Simulation summary

r2SCAN+rVV10 predicts that a slab model of the monoclinic HfO2 (110) surface (P21/c, free-standing, 8 cation layers) (with 1 × (O replaced by NH) on each face per 38 Å² cell) (remark: not checked against measurements) has an average bond distance in metal layer 1 counting inward from the surface (mean of top and bottom) of 2.074 Å, an average bond distance in metal layer 2 counting inward from the surface (mean of top and bottom) of 2.127 Å, an average bond distance in metal layer 3 counting inward from the surface (mean of top and bottom) of 2.119 Å and an average bond distance in metal layer 4 counting inward from the surface (mean of top and bottom) of 2.123 Å.
r2SCAN+rVV10 predicts that an unsupported 8-cation-layer (101) slab cleaved from ferroelectric o-Hf0.5Zr0.5O2 (Pca21) (polar axis c, Hf and Zr in alternate planes, with 4 H2O taken up on each face and 1 × (H⁺ taken off on the positive face and H⁺ added on the negative face) per 37 Å² cell) (remark: not checked against measurements) has a layer-averaged bond length for cation layer 1 (layer 1 at the positive polar face) of 2.161 Å, a layer-averaged bond length for cation layer 2 (layer 1 at the positive polar face) of 2.137 Å, a layer-averaged bond length for cation layer 3 (layer 1 at the positive polar face) of 2.143 Å, a layer-averaged bond length for cation layer 4 (layer 1 at the positive polar face) of 2.139 Å, a layer-averaged bond length for cation layer 5 (layer 1 at the positive polar face) of 2.141 Å and a layer-averaged bond length for cation layer 6 (layer 1 at the positive polar face) of 2.139 Å.
r2SCAN+rVV10 gives a free-standing (001) film of 12 cation layers cut from polar orthorhombic (Pca21) ZrO2 (polar axis c, with 1 × (F⁻ added on the positive face and O replaced by F on the negative face) per 27 Å² cell) (remark: not checked against measurements) a layer-averaged bond length for cation layer 1 (layer 1 at the positive polar face) of 2.077 Å, a layer-averaged bond length for cation layer 2 (layer 1 at the positive polar face) of 2.158 Å, a layer-averaged bond length for cation layer 3 (layer 1 at the positive polar face) of 2.150 Å, a layer-averaged bond length for cation layer 4 (layer 1 at the positive polar face) of 2.150 Å, a layer-averaged bond length for cation layer 5 (layer 1 at the positive polar face) of 2.149 Å and a layer-averaged bond length for cation layer 6 (layer 1 at the positive polar face) of 2.149 Å.